With PBEsol at r²SCAN's lattice, we obtain for F_O in monoclinic hafnium(IV) oxide (charge -1, at a 3-fold site of O, C1 symmetry, atom: the defect's F, with 3 Hf and 2 O as neighbours) an Einstein frequency along the stiffest axis (all other atoms fixed) of 451 cm⁻¹.

With r²SCAN, we obtain for the Ti_Si-H_i associate in β-trisilicon tetranitride (space group P6_3/m, no. 176) (charge 0, Cs symmetry, atom: the defect's H, with 1 N and 1 Ti as neighbours) an Einstein frequency along the stiffest axis (all other atoms fixed) of 3204 cm⁻¹, an Einstein wavenumber along the intermediate principal axis (all other atoms fixed) of 1064 cm⁻¹ and an Einstein wavenumber along the softest principal axis (all other atoms fixed) of 968 cm⁻¹.